First-principles data

## theta-Al2O3 (C2/m), Hf on Al's site next to a vacancy of Al, charge +1, spin 3/2, on the Al site with 4 O at a mean 1.77 Å and the Al site with 4 O at a mean 1.77 Å, about Cs symmetry, nucleus: Al with 4 O at 1.74 to 1.80 Å, 1.8 Å from the atom with the most spin, mean of 2 alike
HSE results
remark: the ground state is unsure
aluminum-27 nuclear quadrupole coupling eQV_zz/h: -7.02 MHz
quadrupole asymmetry parameter: 0.29
integrated spin magnetization in the atom's Voronoi volume: -0.002 electrons
Ns↑ − Ns↓ in the atom's PAW sphere: -0.003 electrons
spin-up minus spin-down p occupation in the atom's PAW sphere: -0.005 electrons
Nd↑ − Nd↓ in the atom's PAW sphere: 0.002 electrons